Calculated properties

Task: estimate the DFT (PBE) result for monoclinic Nb6C5 (C2/m).
Answer: DOS near E_F (about ±0.4 eV) 0.354 states/eV per atom

Q: What does SevenNet-l3i5 (machine-learned potential) give for CoAgAl2 (P4/mmm)?
A: The ΔE_f is -0.42 eV/atom.

Task: estimate the PET-MAD-S 1.6 (machine-learned potential) result for Nb2CN (C2/m) (+1.5% [100] uniaxial strain).
Answer: atomic volume 11.3 Å³/atom

Q: What does PET-OMAD-S (machine-learned potential) give for Cd2AuAg (Fm-3m) (with the lattice vectors of Mg2AuAg)?
A: The wavenumber of the lowest-lying optical phonon at the Brillouin zone centre (negative if imaginary) is 96.30 cm⁻¹.

Q: What does CHGNet 0.3.0+D3(BJ) (machine-learned potential) give for ordered W0.75Mo0.25Se2 (Imm2) ((001) biaxial strain, ε = -0.5%)?
A: The atomic volume is 19.8 Å³/atom.

Q: What does DFT (PBE) give for TaCoCu (Cmcm) (+1.5% shear deformation between [001] and [010])?
A: The net magnetic moment μ is 0.22 μB/atom.

Q: What does rigid-ion Morse (force field) give for MgCoO2 (P3m1) (remark: not the ground state)?
A: The isotropic shear modulus μ (Hill approximation) is 31.41 GPa, the polycrystalline Young's modulus (Hill) is 86.51 GPa, the elastic modulus C11 is 170.6 GPa, the elastic modulus C12 is 111.3 GPa, the elastic modulus C13 is 98.68 GPa and the elastic modulus C33 is 124.0 GPa.

Task: estimate the Stillinger-Weber (force field) result for ordered HgS0.5Te0.5 (R3m).
Answer: isotropic shear modulus μ (Hill approximation) 16.15 GPa, polycrystalline Young's modulus (Hill) 43.81 GPa, elastic modulus C11 70.65 GPa, elastic modulus C12 39.46 GPa, elastic modulus C13 38.98 GPa and elastic modulus C33 82.77 GPa